The reaction Al-O + H2 → Al-H + H-O of one molecule with one Al-O bond in amorphous HfAl2O5 (at one 1.73 Å bond picked for a low product, with the attacked Al bonded to 4 O, and the leaving O to 3 Al at angles of 116° and 125° to the bond, with the molecule beside it, before it reacts) was studied in r2SCAN+rVV10 (remark: a learned potential made the glass), where its distance between the attacked Al and the leaving O equals 1.73 Å, its Al(attacked)–H(attacking, from the molecule) distance equals 3.29 Å, its distance d(H–H) between the molecule's attacking atom and the atom being transferred equals 0.74 Å and its distance d(O–H) between the leaving and transferred atoms equals 3.30 Å.

Within r2SCAN+rVV10, the reaction Al-O + NH3 → Al-NH2 + H-O of one molecule with one Al-O bond in amorphous phase of Al3O3N (at one 1.98 Å bond picked for a low transition state, with the attacked Al bonded to 4 O and 1 N, and the leaving O to 3 Al at angles of 89° and 138° to the bond, at the transition state) (remark: a learned potential made the glass; other bonds change too; the attacked bond doesn't fully break; a higher saddle may lie on the way) is found to have a distance between the attacked Al and the leaving O of 2.40 Å, an interatomic distance from the attacked Al center to the N of the reacting molecule of 2.34 Å, a N(molecule)–H(transferred) distance of 1.43 Å and a distance d(O–H) between the leaving and transferred atoms of 1.07 Å.